| Crystal | Space group | Method | Formation energy from the elements [eV atom⁻¹] |
|---|---|---|---|
| Ni13Au3 | Amm2, orthorhombic | DFT-r2SCAN | 0.10 |